First-principles data

With r2SCAN+rVV10, we obtain for the reaction Zr-O + H2 → Zr-H + H-O of one molecule with one Zr-O bond in a-Zr2Al2O7 (one 2.23 Å Zr–O bond, chosen for its low transition state, attacked Zr coordinated to 7 O, leaving O coordinated to 3 Zr, angles 87° and 146° to the bond, before the molecule is introduced) (remark: a learned potential made the glass) a Bader charge on the attacked Zr atom of 2.64 e and an atoms-in-molecules (AIM) net charge of the leaving oxygen of -1.28 e.